Computed values

r²SCAN gives an O atom (bonded to 3 In and 1 Zn; 3.04 Å from the defect) at an O vacancy holding two H (charge 0; as two H on metals; the missing O was bonded to 2 In and 1 Zn; nearest metals In at 2.0 Å, Zn at 2.1 Å, In at 2.1 Å, Zn at 3.6 Å and Zn at 3.6 Å) in InGaZnO$_4$ in a low-density amorphous state at 5.53 g/cm³ (remark: not checked against measurements; a learned potential made the glass; with the core hole its sign may differ) an O 1s XPS binding energy shift (initial-state approximation) referenced to the mean of all O sites in the defect-free film of -0.02 eV and an initial-state contribution to the O 1s binding energy shift, referenced to the same atom with no defect present of 0.18 eV.